Simulation summary

With DFT-r2SCAN, we obtain for the (110) surface plane of α-LiMgN (#216) (8.8 Å slab) a specific surface energy of 1.51 J m⁻².
Calculations on the (010) surface of Ti2IrSi2 (C2/m) (7.7 Å film) with DFT-HSE06 (remark: doubtful: it includes the strain energy of another functional's geometry) yield a specific surface energy of 2.49 J m⁻².
Calculations on the (010) surface plane of zirconium cobalt silicide Zr2CoSi2 (#12) (5.8 Å slab) with PET-OMat-S (machine-learned potential) yield a specific surface energy of 2.20 J m⁻².
With r2SCAN+rVV10, we obtain for the (110) surface plane of intermetallic TiTaWRu (#99) (8.9 Å slab) a specific surface energy of 3.28 J m⁻².